DFT results

r2SCAN+rVV10 predicts that LiUO2(PO4)·4H2O in P4/n has a bulk modulus B0 of 35 GPa.
r2SCAN+rVV10 predicts that ScPSe₂S₂ in P1̄, No. 2 has an in-plane electron effective mass of 0.78 m0, an electron effective mass for density of states calculations of 1.9 m0, an effective conduction band density of states (300 K) of 6.6e+19 cm^-3, an energy difference between the first and second conduction bands of 0.55 eV, a hole effective mass mh* of 1.5 m0 and an in-plane hole effective mass m*h,∥ of 1.4 m0.
DFT-r2SCAN predicts that AgMoO2(PO4) in P21/c has an electron occupation of the 2p subshell per oxygen atom of 4.9 and an occupied O 2p band center relative to the valence band maximum of -3.44 eV.
DFT-r2SCAN predicts that CaRh₃Ga₂ in P6/mmm, No. 191 has a DOS at the Fermi level of 0.50 per eV per atom.
r2SCAN+U+rVV10 gives K₃Na₃FeCl₈ in C2/m, No. 12 a separation of the two highest valence bands in the VBM spin channel of 1.36 eV and an absolute energy difference between the majority- and minority-spin VBMs of 0.77 eV.
DFT-r2SCAN gives Ca2LaAg3 in Cmmm a color coordinate L* of 75, an a* of 1, a yellowness (b*) of 1 and a chroma C* of 2.
r2SCAN+rVV10 predicts that C₁₃H₁₃F₂NO₅ in P1̄, No. 2 has an electron occupation of the 2p subshell per nitrogen atom of 1.9, an occupied N 2p band center relative to the valence band maximum of -7.75 eV, an electron occupation of the 2p subshell per fluorine atom of 5.2 and an occupied F 2p band center relative to the valence band maximum of -5.76 eV.
r2SCAN+rVV10 gives P₂TeS₆ in R3, No. 146 an in-plane (ab) electron effective mass of 2.0 m0 and an effective mass of electrons along the crystallographic c axis of 3.5 m0.
DFT-r2SCAN gives V₂InC in R3̄m, No. 166 a mean Bader basin volume V_Bader of V of 10.1 Å3, a mean Bader basin volume V_Bader of In of 22.1 Å3 and a mean Bader basin volume V_Bader of C of 11.3 Å3.
DFT-r2SCAN predicts that Sc₆FeCo in I4/mmm, No. 139 has a magnetization M of 0.4 μ_B/atom.
r2SCAN+rVV10 gives BiSb₃Te₆ in R3m, No. 160 a Bi-site Vzz of 4.89 ×10²¹ V/m², a Bi-site field-gradient asymmetry parameter of 0.00, an absolute value of the nuclear quadrupole coupling constant of bismuth of 49.9 MHz and a highest Bi NQR frequency of 8.32 MHz.
DFT-r2SCAN gives Y₆Pt₂N in P2₁/c, No. 14 a (ρλ)_max (worst transport axis) of 35.3 ×10⁻¹⁶ Ω m².
DFT-r2SCAN predicts that Ir₄Zn₅ in I4/mmm, No. 139 has an Ir 5d partial density of states at the Fermi level per eV per Ir atom of 0.92 and a Zn 3d partial density of states at the Fermi level per eV per Zn atom of 0.017.
DFT-r2SCAN predicts that ThOsSi₃ in I4mm, No. 107 has a Th 6d partial density of states at the Fermi level per eV per Th atom of 0.22, a Th 5f partial density of states at the Fermi level per eV per Th atom of 0.24, an Os 5d partial density of states at the Fermi level per eV per Os atom of 0.35 and a Si 3p partial density of states at the Fermi level per eV per Si atom of 0.15.
DFT-r2SCAN gives RbNi(CN)₂Cl in I4/mmm, No. 139 a magnetization M of 0.0 μ_B/atom.
DFT-r2SCAN gives Hf₂BiSb in P4mm, No. 99 a ΔEf of -0.4 eV atom⁻¹.
DFT-r2SCAN predicts that CuPdSbS₃ in P2₁2₁2₁, No. 19 has a hole effective mass along the a axis of 0.69 m0, a hole eff. mass (c direction) of 1.1 m0 and an effective hole mass parallel to b of 2.2 m0.
DFT-r2SCAN gives Rb₂Cr₂UO₁₀ in P1̄, No. 2 a 44 component of the elastic stiffness tensor in Voigt notation of 13.5 GPa, a 55 component of the elastic stiffness tensor in Voigt notation of 7.6 GPa, a 66 component of the elastic stiffness tensor in Voigt notation of 11.8 GPa, a 14 component of the elastic stiffness tensor in Voigt notation of -0.2 GPa, a 15 component of the elastic stiffness tensor in Voigt notation of -0.4 GPa and a 16 component of the elastic stiffness tensor in Voigt notation of -5.0 GPa.
DFT-r2SCAN predicts that La₃TiAl₈ in R3m, No. 160 has an electron occupation of the 3p subshell per aluminum atom of 2.1 and a mean energy of the filled aluminum 3p states measured from the Fermi level of -3.08 eV.
DFT-r2SCAN predicts that CoNi₂Zn in Pmmm, No. 47 has an interband imaginary permittivity ε″ at 3 eV of 11 and an interband imaginary permittivity ε″ at 5 eV of 7.2.
DFT-r2SCAN predicts that tin-119 Mössbauer spectra of SrPd₂SnSb in P4/nmm, No. 129 has a Sn isomer shift relative to CaSnO₃ or SnO₂ of 1.85 mm/s, an electric quadrupole splitting at the tin nucleus of 0.99 mm/s, a Sn-site Vzz of -12.0 ×10²¹ V/m² and a Sn-site field-gradient asymmetry parameter of 0.00.
DFT-r2SCAN gives Sc₄Pd₂InGa in R3̄m, No. 166 an interband imaginary permittivity ε″ at 0.5 eV of 24, an interband imaginary permittivity ε″ at 0.75 eV of 10, an interband imaginary permittivity ε″ at 1 eV of 8.3, an interband imaginary permittivity ε″ at 1.25 eV of 8.9, an interband imaginary permittivity ε″ at 1.5 eV of 8.9 and an interband imaginary permittivity ε″ at 2 eV of 8.9.
DFT-r2SCAN gives Sc3Ag in Imma a volume-normalised absorption cross-section of a small spherical particle in water over 400–700 nm of 19 μm²/μm³ and a volume-normalised absorption cross-section of a small spherical particle in water over 700–1350 nm of 5.5 μm²/μm³.
r2SCAN shifted to the HSE06 gap+SOC predicts that LuTeAt in Pmmn has a calculated onset–gap separation (E_onset − E_gap) of 0.88 eV, a direct-transition absorption onset at α = 10 × 10⁴ cm⁻¹ of 2.63 eV, a direct absorption coefficient at 589 nm of 0.19 per μm and an ideal solar conversion efficiency of a 0.5 micron thick PV cell without phonon-assisted absorption of 11.0 %.